Calculated properties

Compound	Symmetry	Theory	Result
CsAcMnSe₃	Cmcm, #63	r2SCAN with spin–orbit coupling	magnetic anisotropy energy density 0.087 MJ/m³; magnetocrystalline energy 0.11 meV per magnetic atom
Sc₃Ni₄As₄	Immm, #71	DFT (r2SCAN)	average volume per atom 15 Å³/atom